PdSn (space group No. 194); DFT-r2SCAN; total DOS at the Fermi energy calculated with SOC: 0.45 per eV per atom